Computed values

## tantalum and nitrogen co-doped monoclinic ZrO₂ (P21/c) with cation-site and anion-site dopant fractions of 6.25% and 3.12% respectively, stress-free, one quasi-random Zr30Ta2O62N2 cell
DFT (r2SCAN) results
εr^S (static, mean): 20.7
smallest principal value of εr^S (static): 16.8
middle principal static relative permittivity at fixed strain: 22.2
maximum principal static dielectric constant, strain-clamped: 23.2

## InAs (space group F4̄3m, No. 216), Si on In's site at the antiphase boundary on (110), after sliding sideways from the ideal structure, charge +1
PBEsol on r2SCAN geometries results
remark: not checked against measurements; the reference site may not be converged
E_seg at the site nearest the fault plane, negative for binding: -0.135 eV